Sr7Ag7CuHg(AsO4)8 (P1) was studied in r2SCANh, where its magnetic moment equals 0.0 μB per atom. the (0001) hexagonal Cu<sub>3</sub>Sn surface (P6<sub>3</sub>/mmc) was studied in r2SCAN+rVV10, where its vacuum work function equals 4.7 eV. KMn4O8 (I4/m) was studied in a learned potential, on slabs that it relaxed and DFT didn't, where its weighted surface energy ⟨γ⟩ from the Wulff construction (slabs optimised with an ML potential, not with DFT) equals 0.74 J/m², its area fraction of the dominant facet family in the Wulff shape (MLIP-relaxed slabs, no DFT relaxation) equals 45 %, its flatness of the Wulff construction from slabs optimized with a machine-learned interatomic potential and not with DFT equals 1, its Wulff shape elongation (MLIP-relaxed slabs, no DFT relaxation) equals 1.95 and its Wulff particle sphericity Ψ (surface slabs relaxed by a machine-learning force field, not DFT) equals 0.88. cubic Mg<sub>3</sub>MnO<sub>4</sub> (Pm-3m) was studied in r2SCAN+U, where its crystal density equals 4.05 g/cc and its formation energy ΔE<sub>cp</sub> relative to the most competing phases equals 31 meV/atom. monoclinic Y<sub>7</sub>Th<sub>2</sub>C<sub>3</sub>N<sub>3</sub>F<sub>6</sub> (Cm) was studied in r²SCAN, where its magnetic moment equals 0.0 μB per atom. Within r²SCAN, orthorhombic Ca<sub>2</sub>MgIr<sub>2</sub> (Immm) (remark: the magnetic order is undecided) is found to have a maximum on-site magnetic moment of 0.27 μ_B, a magnetization of 0.06 T, a magnitude of the spin polarisation of the Fermi-level density of states of 24 % and an energy gain of the FM state over the most stable alternative spin configuration of 1 meV per magnetic atom. Within r²SCAN, TiTa3Hg (P4/nmm) is found to have a magnetic moment of 0.0 μB per atom. Within vdW-DF-cx, tetragonal TaSiAs (P4/nmm) is found to have a calculated VBM–CBM gap of 0.0 eV. Within HSE06, hexagonal BaBi<sub>2</sub>O<sub>6</sub> (P6<sub>3</sub>/mcm) is found to have a calculated direct gap E<sub>g</sub>^dir of 3.15 eV, a calculated band-gap energy (incl. SOC) of 2.86 eV, a crystal density of 6.94 g/cc and a formation energy ΔE<sub>cp</sub> relative to the most competing phases of -11 meV/atom. Experiment gives BaBi2O6 (P-31m) an optical gap of 1.93 eV (diffuse reflectance) and an optical gap of 2.6 eV (diffuse reflectance). Within r2SCAN+rVV10, the (101) tetragonal SrRh<sub>2</sub>Bi<sub>2</sub> surface (P4/nmm) is found to have a vacuum work function of 3.2 eV. Within r2SCAN+rVV10, the (110) surface of CaIn2SnN4 (Pmn21) is found to have a valence band maximum below the vacuum level of 4.3 eV. LaCd3PSe3 (R3m) was studied in r²SCAN, where its electronic contribution to the dielectric constant from r2SCAN equals 7.43. rhombohedral LiMgTiSbO<sub>6</sub> (R3) was studied in r²SCAN, where its crystal density equals 4.80 g/cc, its formation energy ΔE<sub>cp</sub> relative to the most competing phases equals 38 meV/atom and its cohesive energy equals 5.27 eV/atom. Within r²SCAN, rhombohedral TaO<sub>2</sub>F (R32) is found to have a shear elastic modulus of 70 GPa and an E of 173 GPa. Within r²SCAN, tetragonal Mn<sub>2</sub>AlO<sub>6</sub> (P4<sub>2</sub>/mnm) (remark: the magnetic order is undecided) is found to have a maximum on-site magnetic moment of 2.27 μ_B, a magnetization of 0.00 T, a magnitude of the spin polarisation of the Fermi-level density of states of 0.00 % and an energy gain of the FM state over the most stable alternative spin configuration of -3 meV per magnetic atom. Within r²SCAN, orthorhombic Pd<sub>2</sub>AgAs<sub>6</sub> (Pca2<sub>1</sub>) is found to have a crystal density of 7.47 g/cc, a formation energy ΔE<sub>cp</sub> relative to the most competing phases of 83 meV/atom, a cohesive energy of 3.29 eV/atom and a DOS at the Fermi level of 0.24 per eV per atom. Within r²SCAN, tetragonal Sr<sub>15</sub>LaCr<sub>15</sub>TaO<sub>64</sub> (P-4) is found to have a formation enthalpy of -2.6 eV/atom. the (001) orthorhombic Mo<sub>3</sub>N surface (Amm2) was studied in r²SCAN, where its surface formation energy equals 2.7 J/m². Within r²SCAN, Rh5AgSn2 (Cmmm) is found to have a mean atomic volume of 16 A^3/atom. hexagonal TiMo<sub>2</sub>As<sub>2</sub>S<sub>2</sub> (P6<sub>3</sub>/mmc) was studied in r²SCAN, where its mean atomic volume equals 18 A^3/atom. NaReN2 (P-6m2) (elements: metals) was studied in r²SCAN, where its formation energy E<sub>f</sub> of the most favorable swap defect between two different elements equals 11.36 eV. monoclinic La<sub>10</sub>Os<sub>7</sub>Ir<sub>3</sub>Si<sub>10</sub> (P2<sub>1</sub>) was studied in r²SCAN, where its shear elastic modulus equals 33 GPa and its E equals 90 GPa. rhombohedral Ca<sub>3</sub>MnN<sub>3</sub> (R-3c) was studied in r²SCAN, where its mean atomic volume equals 16 A^3/atom. Within HSE06, as a correction to r2SCAN+rVV10, the (01-15) rhombohedral InF<sub>3</sub> surface (R-3c) (remark: about 1.0 eV less on a face of like energy) is found to have a HSE06 ionisation potential (IP) of 12.33 eV and a HSE06 electron affinity of the most stable surface of 5.84 eV. Within r²SCAN, monoclinic Ca<sub>2</sub>Hf<sub>9</sub>P<sub>12</sub> (C2/m) is found to have a mean atomic volume of 20 A^3/atom. Within DD-RSH-CAM with spin-orbit coupling, monoclinic RbSb (P2<sub>1</sub>/c) is found to have a calculated bandgap difference (lowest direct − fundamental, DD-RSH-CAM) of 0.03 eV. orthorhombic ThAu<sub>2</sub>InAl (Pnma) (no spin) was studied in r²SCAN, where its mean atomic volume equals 21 A^3/atom. Within r²SCAN, orthorhombic TlAgS (Pnma) is found to have a calculated VBM–CBM gap of 0.7 eV. Within r²SCAN, Ca2YTh3Sb6 (P-31m) is found to have a crystal density of 6.64 g/cc, a formation energy ΔE<sub>cp</sub> relative to the most competing phases of 110 meV/atom, a cohesive energy of 4.58 eV/atom and a DOS at the Fermi level of 0.40 per eV per atom. Within r²SCAN, the (215) tetragonal TiV<sub>2</sub>Ru<sub>2</sub> surface (I4/mmm) is found to have a vacuum work function of 4.0 eV. Within HSE06, monoclinic Cs<sub>4</sub>TlPb<sub>2</sub>BiF<sub>12</sub> (P2<sub>1</sub>/m) is found to have a calculated direct gap E<sub>g</sub>^dir of 3.34 eV, a calculated band-gap energy (incl. SOC) of 2.79 eV, a crystal density of 5.53 g/cc and a formation energy ΔE<sub>cp</sub> relative to the most competing phases of 28 meV/atom. orthorhombic Sc<sub>2</sub>SiSe (Cmcm) was studied in r²SCAN, where its mean atomic volume equals 19 A^3/atom.